Calculations on the reaction Ni(Cp)* → Ni(cyclo[CCHCHCHCH])* + H* on Al/Ni-terminated NiAl(110) precovered with 3.2 I per nm² (0.94 nm² cell) with harmonic transition-state theory on r2SCAN+rVV10//rev-vdW-DF2 (remark: the same calculation in rev-vdW-DF2 missed its lab check on clean surfaces' barriers; an adsorbate's ring lies on the surface, and has nearly left its metal; the barrier may be too high, as the path starts above the reactants' lowest state) yield a log10 of the backward rate constant in site⁻¹ s⁻¹ at 300 °C and unit coverages of 3.8.
With harmonic transition-state theory on r2SCAN+rVV10//rev-vdW-DF2, we obtain for the reaction SiH4* + F* → SiH3* + HF* on Si-terminated TaSi2(10-12) precovered with 15.7 F per nm² (1.53 nm² cell) (remark: the same calculation in rev-vdW-DF2 missed its lab check on clean surfaces' barriers; the surface itself rearranges; the layer rearranges into a lower form than its reference; the layer has a lower arrangement that the search missed; the search may have missed a lower arrangement of the layer; may include a further rebuilding of the surface; a lower path, on which other bonds change too, may exist) a log10 of the backward rate constant in site⁻¹ s⁻¹ at 300 °C and unit coverages of -0.7.
With harmonic transition-state theory on r2SCAN+rVV10//rev-vdW-DF2, we obtain for the reaction SiClI3* → SiI3* + Cl* on Ni/Si-terminated NiSi(010) (axes b < a < c) (remark: the same calculation in rev-vdW-DF2 missed its lab check on barriers; an adsorbate has partly split; it probably has a faster way to split; only an estimate, as no saddle converged; a reactant or product has no intact minimum) a log10 of the backward rate constant in site⁻¹ s⁻¹ at 300 °C and unit coverages of 1.1.
With harmonic transition-state theory on rev-vdW-DF2, we obtain for Ni(tmeda)Cl₂* + Al(C₂H₅)₃* → Ni(tmeda)Cl* + Al(C₂H₅)₃Cl* on the Al-terminated Ni₂Al₃(101̄1) surface (tmeda: tetramethylethylenediamine) (remark: this method missed its lab check on barriers; only an estimate, as no saddle converged; a reactant or product has no intact minimum) a log10 of the backward rate constant in site⁻¹ s⁻¹ at 300 °C and unit coverages of 3.5.
Calculations on dissociation of adsorbed Si₃H₈ into SiH₃SiH₂SiH₂* and H* on the Ru/Si-terminated (110) surface of CsCl-type RuSi at an extra Si precoverage of 14.4 nm⁻² (0.97 nm² cell) with harmonic transition-state theory on optB88-vdW//rev-vdW-DF2 (remark: the same calculation in rev-vdW-DF2 missed its lab check on clean surfaces' barriers; the surface itself rearranges) yield a log10 of the backward rate constant in site⁻¹ s⁻¹ at 300 °C and unit coverages of 1.7.
Calculations on the reaction SiH3CH3* → CH3* + SiH3* on Si-terminated CoSi2(111) precovered with 1.3 iPr-amd per nm² (1.49 nm² cell, iPr-amd: N,N'-diisopropylacetamidinate) with harmonic transition-state theory on RPBE//rev-vdW-DF2 yield a log10 of the backward rate constant in site⁻¹ s⁻¹ at 300 °C and unit coverages of -10.7 and a log10 γ (reaction probability per gas-phase collision with the surface, no blocking by the layer, 300 °C) of -30.5.
With harmonic transition-state theory on RPBE//rev-vdW-DF2, we obtain for the surface reaction SiH₂Cl₂* → SiH₂Cl* + Cl* on silicon-terminated NbSi₂(101̄2) precovered with 3.9 N(CH₃)₂/nm² (1.53 nm² cell) (remark: the surface itself rearranges; the barrier may be far too high, as the path may not begin at the reactant's lowest pose; the layer rearranges into a higher form than its reference, and a lower one may exist; getting through the layer probably has a higher barrier; the saddle is mainly another motion than the bond's breaking; further bonds break past the saddle) a log10 of the backward rate constant in site⁻¹ s⁻¹ at 300 °C and unit coverages of 6.5.
With harmonic transition-state theory on RPBE//rev-vdW-DF2, we obtain for the decomposition of surface-bound CH₃OH to surface-bound CH₂OH and H on Mo(110) with 5.3 coadsorbed Cl atoms per nm² (1.12 nm² cell) (remark: the layer rearranges into a higher form than its reference, and a lower one may exist; the barrier may be too high, as the path starts above the reactants' lowest state) a log10 of the backward rate constant in site⁻¹ s⁻¹ at 300 °C and unit coverages of 5.3.
With harmonic transition-state theory on rev-vdW-DF2, we obtain for SiH₂Cl₂* → SiH₂Cl* + Cl* on CoSi(100) (Co/Si-terminated) with 0.6 nm⁻² of preadsorbed 1,4-diisopropyl-1,4-diazabutadiene (1.56 nm² cell, iPr-dad: 1,4-diisopropyl-1,4-diazabutadiene) (remark: this method missed its lab check on clean surfaces' barriers; the barrier may be far too high, as the path may not begin at the reactant's lowest pose) a log10 of the backward rate constant in site⁻¹ s⁻¹ at 300 °C and unit coverages of 6.0 and a log10 γ (reaction probability per gas-phase collision with the surface, no blocking by the layer, 300 °C) of 0.0.
With harmonic transition-state theory on RPBE//rev-vdW-DF2, we obtain for the surface step CH₃OH* + F* → CH₃O* + HF* on an Rh(111) slab carrying 9.9 preadsorbed F atoms per nm² (1.01 nm² cell) (remark: an adsorbed state may be short-lived) a log10 of the backward rate constant in site⁻¹ s⁻¹ at 300 °C and unit coverages of 4.1.
With harmonic transition-state theory on r2SCAN+rVV10//rev-vdW-DF2, we obtain for the elementary step Zn(C₂H₅)₂* + * → Zn(C₂H₅)* + C₂H₅* on Co(0001) (remark: the same calculation in rev-vdW-DF2 missed its lab check on barriers; it probably has a faster way to split; no saddle, as the path falls straight to the products; a reactant or product has no intact minimum) a log10 of the backward rate constant in site⁻¹ s⁻¹ at 300 °C and unit coverages of 1.1.
Calculations on the reaction Ir(C2H4)2(Cp)* → Ir(cyclo[CCHCHCHCH])(C2H4)2* + H* on Ir(100) with harmonic transition-state theory on RPBE//rev-vdW-DF2 (remark: an adsorbate's ring lies on the surface, and has nearly left its metal) yield a log10 of the backward rate constant in site⁻¹ s⁻¹ at 300 °C and unit coverages of -15.6.
Calculations on the reaction acac* → CH3CCHC(CH3)O* + O* on Al/Cu-terminated θ-CuAl2(101) (acac: acetylacetonate) with harmonic transition-state theory on optB88-vdW//rev-vdW-DF2 (remark: the same calculation in rev-vdW-DF2 missed its lab check on barriers; the surface itself rearranges) yield a log10 of the backward rate constant in site⁻¹ s⁻¹ at 300 °C and unit coverages of 1.7.
Calculations on the AlH(CH₃)₂* → AlH(CH₃)* + CH₃* step on Al-terminated RuAl(100) already holding 11.2 CO* per nm² (1.07 nm² cell) with harmonic transition-state theory on optB88-vdW//rev-vdW-DF2 (remark: the same calculation in rev-vdW-DF2 missed its lab check on clean surfaces' barriers; the layer rearranges into a higher form than its reference, and a lower one may exist; an adsorbed state may be short-lived; the barrier may be too low, as DFT didn't follow the whole path) yield a log10 of the backward rate constant in site⁻¹ s⁻¹ at 300 °C and unit coverages of 4.3.
Calculations on the dissociation of adsorbed SiH into adsorbed H and Si on Ru(0001) with 11.8 preadsorbed F atoms per nm² (1.02 nm² cell) with harmonic transition-state theory on rev-vdW-DF2 (remark: this method missed its lab check on clean surfaces' barriers; only an estimate, as no saddle converged) yield a log10 of the backward rate constant in site⁻¹ s⁻¹ at 300 °C and unit coverages of 7.7.
Calculations on acac loss from adsorbed AlH(acac), giving AlH* + acac*, on Pt(111) (acac: acetylacetonate) with harmonic transition-state theory on rev-vdW-DF2 (remark: this method missed its lab check on barriers; DFT didn't follow the whole path) yield a log10 of the backward rate constant in site⁻¹ s⁻¹ at 300 °C and unit coverages of 12.1.
With harmonic transition-state theory on RPBE//rev-vdW-DF2, we obtain for the reaction HCl* → Cl* + H* on Si-terminated PtSi(011) (axes b < a < c) precovered with 6.3 Cl per nm² (1.58 nm² cell) (remark: the layer rearranges into a higher form than its reference, and a lower one may exist; the surface itself rearranges) a log10 of the backward rate constant in site⁻¹ s⁻¹ at 300 °C and unit coverages of 6.4.
Calculations on the reaction Si2Cl6* → 2 SiCl3* on Ni-terminated δ-Ni2Si(100) (axes b < a < c) precovered with 13.4 Si per nm² (1.05 nm² cell) with harmonic transition-state theory on optB88-vdW//rev-vdW-DF2 (remark: the same calculation in rev-vdW-DF2 missed its lab check on clean surfaces' barriers; the surface itself rearranges; a lower path, on which other bonds change too, may exist; only an estimate, as no saddle converged) yield a log10 of the backward rate constant in site⁻¹ s⁻¹ at 300 °C and unit coverages of -7.6.
With harmonic transition-state theory on rev-vdW-DF2, we obtain for CH₃C(a) → CH₂C(a) + H(a) on Ti₅Si₃(0001)-Si/Ti (remark: this method missed its lab check on barriers; the program warned about an electronic state; an adsorbed atom has sunk below the surface; the barrier may be too low, as DFT didn't follow the whole path) a log10 of the backward rate constant in site⁻¹ s⁻¹ at 300 °C and unit coverages of -2.2.
Calculations on the reaction Hf(MeCp)2N* + H* → Hf(MeCp)N* + MeCpH* on Hf/N-terminated HfN(100) (MeCpH: 1-methylcyclopentadiene) with harmonic transition-state theory on r2SCAN+rVV10//rev-vdW-DF2 (remark: the same calculation in rev-vdW-DF2 missed its lab check on barriers; the saddle is only one stage's, and another may be higher; the barrier may be far too high, as the path may not begin at the reactant's lowest pose; DFT didn't follow the whole path) yield a log10 of the backward rate constant in site⁻¹ s⁻¹ at 300 °C and unit coverages of 2.6.
With harmonic transition-state theory on r2SCAN+rVV10//rev-vdW-DF2, we obtain for the reaction Al(N(CH3)2)2(Cp)* → Al(N(CH3)2)2* + (Cp)* on Al/Cu-terminated η2-CuAl(001) (axes b < c < a) (remark: the same calculation in rev-vdW-DF2 missed its lab check on barriers; the barrier may be too low, as DFT didn't follow the whole path) a log10 of the backward rate constant in site⁻¹ s⁻¹ at 300 °C and unit coverages of 3.0 and a log10 γ at 300 °C, γ = reaction probability per gas-surface collision of 0.0.
With harmonic transition-state theory on RPBE//rev-vdW-DF2, we obtain for the decomposition of SiHCl₃* to SiHCl₂* + Cl* over silicon-terminated tetragonal WSi₂(112) with preadsorbed oxygen (12.9 atoms/nm²) (1.24 nm² cell) (remark: the surface itself rearranges; may include a further rebuilding of the surface; the barrier may be too low, as DFT didn't follow the whole path) a log10 of the backward rate constant in site⁻¹ s⁻¹ at 300 °C and unit coverages of -1.7 and a log10 γ (reaction probability per gas-phase collision with the surface, no blocking by the layer, 300 °C) of -20.9.
With harmonic transition-state theory on rev-vdW-DF2, we obtain for the reaction SiBr3N(CH3)2* → SiBr2N(CH3)2* + Br* on Sc/Si-terminated ScSi(010) (axes c < a < b) (remark: this method missed its lab check on barriers; it probably has a faster way to split; no saddle, as the path falls straight to the products; a reactant or product has no intact minimum; further bonds break past the saddle) a log10 of the backward rate constant in site⁻¹ s⁻¹ at 300 °C and unit coverages of -9.2.
With harmonic transition-state theory on optB88-vdW//rev-vdW-DF2, we obtain for dissociation of adsorbed SiH₃CH₃ into adsorbed CH₃ and SiH₃ on the Si-terminated (112) surface of tetragonal MoSi₂ carrying 1.8 C₆H₆ per nm² (1.65 nm² cell) (remark: the same calculation in rev-vdW-DF2 missed its lab check on clean surfaces' barriers; an adsorbed state may be short-lived) a log10 of the backward rate constant in site⁻¹ s⁻¹ at 300 °C and unit coverages of -7.5.
With harmonic transition-state theory on optB88-vdW//rev-vdW-DF2, we obtain for the reaction SiH3Cl* → SiH2Cl* + H* on Si-terminated MnP-type RhSi(011) (axes b < a < c) precovered with 4.4 CH2CHCH2 per nm² (1.58 nm² cell) (remark: the same calculation in rev-vdW-DF2 missed its lab check on clean surfaces' barriers; the layer rearranges into a higher form than its reference, and a lower one may exist; DFT didn't follow the whole path) a log10 of the backward rate constant in site⁻¹ s⁻¹ at 300 °C and unit coverages of 1.2 and a log10 γ (reaction probability per gas-phase collision with the surface, no blocking by the layer, 300 °C) of -7.7.